DFT results

| Compound | System | Theory | Remark | Result |
|---|---|---|---|---|
| amorphous InGaZnO4 of low density (5.53 g/cm³) | Zn atom (bonded to 4 O; 3.56 Å from the defect) at interstitial H (charge -1; as H on metal; nearest metals Ga at 1.5 Å, Ga at 2.5 Å, Ga at 2.6 Å, Zn at 3.2 Å and Ga at 3.4 Å) | DFT (r2SCAN) | such values missed their lab check; a learned potential made the glass; usually not the lowest form at this charge; includes a lasting rearrangement of the glass | quadrupole coupling C_Q of ⁶⁷Zn -19.0 MHz; field-gradient asymmetry η 0.85 |
| amorphous 2:1:2 indium-gallium-zinc oxide | Zn atom (bonded to 4 O; 3.87 Å from the defect) at interstitial H (charge +1; as a hydroxyl; nearest metals In at 2.5 Å, Ga at 2.7 Å, In at 2.7 Å, In at 2.9 Å and Ga at 2.9 Å) | HSE06 on r2SCAN geometries | such values missed their lab check; a learned potential made the glass | quadrupole coupling C_Q of ⁶⁷Zn 15.4 MHz |